* Ti₁₅CrCu₈O₄ in R-3m: r2SCAN meta-GGA K0 162 GPa
* Sc₃NbO in Pm-3m: r2SCAN meta-GGA K0 106 GPa
* GeSi₂O₆ in C2/c: r2SCAN meta-GGA K0 28 GPa
* Ti₃MnC₄ in Pm-3m: r2SCAN meta-GGA K0 248 GPa